{"formula": "TlO4Cl", "sg": "F-43m, No. 216", "experimental value": "TlO4Cl (orthorhombic, Pnma): formation enthalpy = -138 kJ/mol (298 K)", "xc": "DFT-PBEsol", "remark": "doubtful: it includes the strain energy of another functional's geometry", "energy of formation [eV/atom]": -0.3}